Within HISS+SOC, CaAg2GeS4 (space group I222) is found to have an average electron effective mass of 0.26 m0. Within DFT (r2SCAN), marcasite FeS2 (space group Pnnm) (at 8 GPa) is found to have a longest S bond length in the first coordination shell of 2.214 angstrom and a volume strain ε_V of -4.479 %. AgInGa4S4Se4 (space group P-42m) (strained +1.5% in shear between [110] and [001]) was studied in PET-OMAD-S (machine-learned potential), where its total energy per atom referenced to zero strain equals 0.322 meV/atom and its shear component of the stress tensor equals 0.311 GPa. Within r2SCANh, CsTlTiCl5Br (space group Imm2) is found to have an atomic volume of 29 Å3/atom.